DFT results

* PbBaTe2 [R-3m]: PET-MAD-S 1.6 (machine-learned potential) formation energy -1.30 eV per atom
* In2Al2PBi3 [P3m1]: r²SCAN (remark: without LO-TO splitting) highest zone-center phonon 401 cm⁻¹
* vanadium disilicide [Fddd]: HSE (remark: without LO-TO splitting) highest zone-center phonon 509 cm⁻¹
* V8Mo3Nb [P-4m2]: PET-OMat-S (machine-learned potential) shear modulus (Hill average) 70.07 GPa, Young's modulus (Hill average) 188.1 GPa, highest zone-centre vibration of the computed cell 421.7 cm⁻¹, energy of mixing from NbV2 and MoV2 in the Fd-3m structure -16.41 meV/atom, Poisson's ratio (Hill average) 0.342, longitudinal speed of sound in a polycrystal 6.246 km/s